At the PBEsol level, NaAg3ZrSeS3 (space group R3m) shows a longitudinal speed of sound in a polycrystal of 3.509 km/s, a transverse speed of sound in a polycrystal of 1.734 km/s and an elastic Debye temperature of 198.7 K.

At the PBEsol level, Hf3ZrTi2Ag6 (space group Cmm2) shows a longitudinal speed of sound in a polycrystal of 4.444 km/s, a transverse speed of sound in a polycrystal of 2.343 km/s and an elastic Debye temperature of 296.8 K.

At the r²SCAN level, Al<sub>5</sub>As<sub>3</sub>PSb (space group No. 8) shows a longitudinal speed of sound in a polycrystal of 6.037 km/s, a transverse speed of sound in a polycrystal of 3.466 km/s and an elastic Debye temperature of 399.9 K.

At the PBEsol level, Na2LiRh3S6 (space group R-3) shows a longitudinal speed of sound in a polycrystal of 5.208 km/s, a transverse speed of sound in a polycrystal of 2.856 km/s and an elastic Debye temperature of 369.2 K.

According to PBEsol, Sc6Co3As2P (space group C2) has a longitudinal speed of sound in a polycrystal of 6.036 km/s, a transverse speed of sound in a polycrystal of 3.338 km/s and an elastic Debye temperature of 434.4 K.

According to PBEsol, Zr<sub>4</sub>CN<sub>2</sub>O (space group No. 65) has a longitudinal speed of sound in a polycrystal of 7.679 km/s, a transverse speed of sound in a polycrystal of 4.396 km/s and an elastic Debye temperature of 633.9 K.

According to PET-OMat-S (machine-learned potential), Ta<sub>2</sub>MoFe (space group No. 225) has a longitudinal speed of sound in a polycrystal of 5.074 km/s, a transverse speed of sound in a polycrystal of 2.695 km/s and an elastic Debye temperature of 359.2 K.

According to r²SCAN, Co<sub>3</sub>Ag (space group No. 59) has a longitudinal speed of sound in a polycrystal of 4.570 km/s, a transverse speed of sound in a polycrystal of 2.260 km/s and an elastic Debye temperature of 324.7 K.